Crystal, Case, Method, Result
w-AlN, "aluminum-site germanium paired with an aluminum vacancy, charge 0, spin 1, about C1 symmetry, nucleus: Al with 4 N at 1.87 to 1.91 Å, 4.6 Å from the atom with the most spin", HSE06, aluminum-27 nuclear quadrupole coupling eQV_zz/h 4.89 MHz; electric field gradient asymmetry parameter 0.12; net unpaired spin inside the atomic Voronoi polyhedron 0.000 electrons; integrated s spin density inside the atomic PAW sphere -0.003 electrons; site-projected net spin of p character (PAW sphere) -0.005 electrons; d-orbital spin population in the atom's PAW sphere 0.004 electrons
sapphire (Al2O3), "aluminum-site hafnium paired with an aluminum vacancy, charge 0, spin 1, about C1 symmetry, nucleus: Al with 6 O at 1.84 to 1.99 Å, 3.38 Å from the atom with the most spin", HSE06, aluminum-27 nuclear quadrupole coupling eQV_zz/h -2.03 MHz; electric field gradient asymmetry parameter 0.41; net unpaired spin inside the atomic Voronoi polyhedron -0.004 electrons; integrated s spin density inside the atomic PAW sphere -0.002 electrons; site-projected net spin of p character (PAW sphere) -0.004 electrons